trigonal Pm₂O₃ (promethium sesquioxide) (P-3m1, No. 164); r2SCAN; incompressibility: 140 GPa
cubic caesium lead fluoride; r2SCAN; electron effective mass for density of states calculations: 1.1 m₀; effective density of states at the conduction band edge at 300 K: 3.1e+19 cm^-3; E_CB2 − E_CB1: 0.00 eV; hole effective mass: 0.38 m₀; valence-band density-of-states effective mass: 0.37 m₀; effective valence band density of states (300 K): 5.6e+18 cm^-3
LaSn3 (P63/mmc), 119Sn Mössbauer spectrum; r2SCAN; δIS (Sn, rel. to CaSnO₃ or SnO₂): 2.44 mm/s; nuclear quadrupole splitting of Sn: 0.90 mm/s; EFG tensor eigenvalue Vzz for Sn: -10.7 ×10²¹ V/m²; EFG asymmetry (Sn): 0.29
triclinic MgGe₄V₈O₁₆F₈ (P1, No. 1); r²SCAN+U shifted to the HSE06 gap; refractive index in the long-wavelength limit: 1.98; ion-clamped dielectric constant: 3.92; refractive index at a wavelength of 589 nm: 2.34; Δn(λ → ∞): 0.325; birefringence at 589 nm: 1.101; direct absorption edge (α = 1 μm⁻¹): 1.86 eV
rhombohedral Na₄NdPu₃S₈ (sodium neodymium plutonium sulfide) (R-3m, No. 166); r²SCAN shifted to the HSE06 gap; refractive index perpendicular to the c axis at 589 nm: 2.59; c-axis refractive index at 589 nm: 2.19
TmB2C2 (P4/mbm); r2SCAN; ρλ along the worst axis: 15.5 ×10⁻¹⁶ Ω m²
rhombohedral Ti₃V₂Sb(PO₄)₆ (R3, No. 146); r²SCAN+U; distance between the nearest phosphorus and oxygen atoms: 1.50 angstrom; distance between the nearest titanium and oxygen atoms: 1.88 angstrom; distance between the nearest vanadium and oxygen atoms: 2.13 angstrom; distance between the nearest antimony and oxygen atoms: 2.22 angstrom
hexagonal Nb₃AsTe₃ (P6₃/m, No. 176); r2SCAN; DOS at EF: 0.35 per eV per atom